Simulation summary

rhombohedral ordered Hf0.75Ti0.25S2 [No. 166] / PET-OMat-S+D3(BJ) (machine-learned potential) / lowest optical phonon at the zone centre (negative if imaginary) 45.38 cm⁻¹
trigonal Co2AlGe2 [No. 164], neutral N in an interstitial position (N_i), relative to the pure elements, supercell of 30 atoms / GGA-PBEsol / defect formation energy 1.50 eV
orthorhombic SrAg2Al5 [No. 71], neutral Al-site vacancy (V_Al) (2-fold site), calculated in a cell of 32 atoms / mBEEF / density of states within about 0.4 eV of the Fermi level 0.291 states/eV per atom
ScPtAgZn [F-43m], (110) surface, 4.5 Å film / r²SCAN / density of states within about 0.2 eV of the Fermi level 0.602 states/eV per atom
TaW2 [C2/m], (001) surface, 18.2 Å film / GGA-PBEsol / surface energy 3.68 J/m2
LaRuGe [P4/nmm], (100) surface, 12.9 Å film / LDA / density of states within about 0.2 eV of the Fermi level 0.770 states/eV per atom
MgMn2P2O8F2 [P-1], Sn substituting for P, 1 in 4 / r²SCAN+rVV10 / theoretical widest gap near the Fermi level 1.125 eV / theoretical gap between filled and empty levels 1.125 eV
(100) tetragonal WAl surface [No. 129], 13.0-Å-thick slab / rev-vdW-DF2 / work function 4.45 eV